{"compound": "intermetallic MnPt4Co5", "space_group": "P4/m, no. 83", "method": "SevenNet-0 (machine-learned potential)", "bulk modulus [GPa]": 191}
{"compound": "InAl3N4 (indium aluminum nitride)", "space_group": "R3m, no. 160", "method": "PET-OMAD-S (machine-learned potential)", "bulk modulus [GPa]": 175}
{"compound": "Sc2RuAu", "space_group": "P42/mmc", "method": "PET-OMAD-S (machine-learned potential)", "bulk modulus [GPa]": 128}
{"compound": "arsenic triselenide", "space_group": "P-3m1, no. 164", "measured": "As2Se3 (amorphous): bulk modulus 14 GPa", "method": "rev-vdW-DF2", "bulk modulus [GPa]": 39}
{"compound": "intermetallic MnIr4CuGa2", "space_group": "P4/mmm, no. 123", "method": "PET-OMat-S (machine-learned potential)", "remark": "not the ground state", "bulk modulus [GPa]": 228}
{"compound": "intermetallic Zr2Fe3Ni", "space_group": "R-3m, no. 166", "method": "EAM (force field)", "remark": "not the ground state", "bulk modulus [GPa]": 191}
{"compound": "GaAl4N2As3", "space_group": "I-4m2, no. 119", "system": "lattice fixed to that of InAl4N2As3", "method": "PBEsol", "bulk modulus [GPa]": 84}
{"compound": "CaSiSe3", "space_group": "Pm-3m", "method": "HISS", "bulk modulus [GPa]": 66}
{"compound": "intermetallic Mg2Pt9Ir", "space_group": "P4/mmm, no. 123", "method": "r²SCAN", "bulk modulus [GPa]": 230}
{"compound": "YRu", "space_group": "Pm-3m", "method": "r²SCAN", "bulk modulus [GPa]": 118}
{"compound": "HgAsP", "space_group": "P3m1, no. 156", "method": "PET-OMat-S (machine-learned potential)", "remark": "doubtful: it relaxed to a cell whose proportions differ from the given one's by over 8%", "bulk modulus [GPa]": 14}
{"compound": "ZnInPSe", "space_group": "R3m", "method": "r²SCAN", "bulk modulus [GPa]": 66}